compound; space group; experiment; theory; remark; result
triclinic C₁₈H₁₄OS₂; P1̄; -; r2SCAN+rVV10; -; "mean atoms-in-molecules (AIM) basin volume for C 10.6 Å³; mean atoms-in-molecules (AIM) basin volume for H 6.7 Å³; mean atoms-in-molecules (AIM) basin volume for O 15.0 Å³; mean atoms-in-molecules (AIM) basin volume for S 24.4 Å³"
bcc Cu; -; Cu (fcc, Fm-3m): density 8.9 g/cm³ (298 K); DFT-r2SCAN; elastically unstable; D_calc 9.19 g/cm3
trigonal NaInTaCl₆; P3̄1c; -; r2SCAN+rVV10; -; "energy above the ground-state hull 99 meV per atom; cohesive energy (E_coh) 3.77 eV per atom; D_calc 3.45 g/cm3; spin-orbit-corrected formation energy per atom -1.543 eV per atom"
wurtzite-derived Mg₂SbN₃; Cmc2₁; -; DFT-r2SCAN; -; "magnitude of C_Q(Sb) 211 MHz; maximum antimony nuclear quadrupole resonance (NQR) frequency 58.1 MHz"
hexagonal YMg₁₄Cu; P6̄m2; -; DFT-r2SCAN; -; "reflectance at 450 nm 77 %; reflectance at 550 nm 80 %; reflectance at 633 nm 82 %; reflectance at 650 nm 82 %"
monoclinic Ac₂HgF₈; C2/m; -; r2SCAN shifted to the HSE06 gap; -; "long-wavelength index of refraction 1.65; high-frequency dielectric constant ε_∞ 2.72; refractive index at 589 nm 1.66; double refraction at long wavelengths 0.026; birefringence value (Δn) at λ = 589 nm 0.027; Abbe number 71"
Mg8Rh2Zn; C2/m; -; DFT-r2SCAN; -; ρλ product along the least favorable axis 23.7 ×10⁻¹⁶ Ω m²
Y2Cu7Zn3; P2/m; -; DFT-r2SCAN; -; ΔE_f -0.27 eV per atom